Calculated properties

The reaction RuCp2 → Ru(C5H5)* + C5H5* (RuCp2 = bis(cyclopentadienyl)ruthenium) on bare amorphous HfO2 (1.19 nm² cell) was studied in r2SCAN+rVV10 (remark: not checked against measurements; one patch of a glass that a learned potential made), where its ΔEr for forming the adsorbed products from the non-interacting reactants equals -0.90 eV.